compound  space group  system  method  remark  result
VTa3Nb2C6  P3m1  -  GGA-PBEsol  without LO-TO splitting  highest optical phonon frequency at Γ 691 cm⁻¹
LaRu2  Fd-3m  in the LaCo2 lattice  optPBE-vdW  without LO-TO splitting  highest optical phonon frequency at Γ 336 cm⁻¹
CaLaIn4  Imm2  uniaxially strained by -1% along [100]  r2SCAN+D3(BJ)-ATM  -  mean atomic volume 27.4 Å^3/atom
Sc3InN4  Pm-3m  -2% uniaxial strain along [111]  MACE-MPA-0+D3(BJ) (machine-learned potential)  -  mean atomic volume 11.4 Å^3/atom
WV2C2  R-3m  -  HSE06  without LO-TO splitting  highest optical phonon frequency at Γ 677 cm⁻¹
Ti2NbMoSi4  Pmm2  -  rSCAN  -  calculated energy gap 0.00 eV
TaAgCo2  P4/mmm  -  LDA  -  calculated energy gap 0.00 eV
Pb3Ge5  Amm2  +2.25% biaxial strain in the (010) plane  HSE06  -  electronic density of states near the Fermi level (within about 0.2 eV) 0.159 states/eV per atom; E(ε) − E(0) 7.256 meV per atom; mean biaxial stress (tension positive) 1.760 GPa
InGa4P2As3  R3m  -  HSE06  -  cell parameter a 4.018 Å; lattice parameter c 49.28 Å; density 4.920 g/cm^3; mean nearest-neighbor separation 2.423 Å; minimum first-shell coordination distance d_min of As 2.458 Å; longest As bond length in the first coordination shell 2.636 Å
InGa2NAs2  Cm  -  GGA-PBEsol  -  compression modulus 82 GPa
Sn4Se3S  Cm  -  GGA-PBEsol  -  wavenumber of the lowest-lying optical phonon at the Brillouin zone centre (negative if imaginary) 17.46 cm⁻¹
Sn2Mo2CGe3  Pmm2  -  GGA-PBEsol  -  mean atomic volume 20.0 Å^3/atom
Ti6Ga2BC  Fm-3m  -  PET-MAD-S 1.6 (machine-learned potential)  -  mean atomic volume 14.7 Å^3/atom
Cd2SiO4  I-42d  -  MACE-MPA-0 (machine-learned potential)  -  mean atomic volume 14.3 Å^3/atom
Zn2Si2PAs3  C2  +3% biaxial strain in the (001) plane, other dimensions held  GGA-PBEsol  doubtful  mean clamped-ion dielectric constant 13.06; directionally averaged long-wavelength refractive index 3.615
Na2AuH5  I4mm  -  PBEsol+SOC  -  m_h* (harmonic average over directions) 0.573 m_0
Lu10PN  P2/m  -  r²SCAN  -  electronic density of states near the Fermi level (within about 0.4 eV) 1.008 states/eV per atom; shear modulus (VRH average) 29.45 GPa; Hill Young's modulus E_H 74.83 GPa; Hill-averaged Poisson ratio 0.271; isotropic aggregate V_P 3.121 km s⁻¹; v_t (polycrystal) 1.751 km s⁻¹
Nb2AlC  R3m  on the lattice of Nb2GaC  vdW-DF3-opt2  -  electronic density of states near the Fermi level (within about 0.2 eV) 0.389 states/eV per atom; Fermi-surface average of v_F 4.797 10⁵ m/s
Au2C  P6_3/mmc  -  GGA-PBEsol  -  mean atomic volume 14.1 Å^3/atom
zirconium trisulfide  P2_1/m  (001) plane strained biaxially by -3.6%, remaining dimensions unchanged  LDA  -  E(ε) − E(0) 29.22 meV per atom; mean biaxial stress (tension positive) -7.220 GPa
TaNbWMo  P4mm  -  GGA-PBEsol  -  compression modulus 248 GPa
BaSr5SO3Te2  Cm  -  HSE06  -  calculated E_g^dir 2.103 eV
FeCoNi4  Pmm2  -  BEEF-vdW  -  electronic density of states near the Fermi level (within about 0.4 eV) 1.122 states/eV per atom; spin polarisation near the Fermi level -66.93 %; maximum site-projected spin moment 2.737 μB
Mn4ZnSSeTe3  Cm  -  GGA-PBEsol  not the ground state  magnetic moment per atom 1.96 μB per atom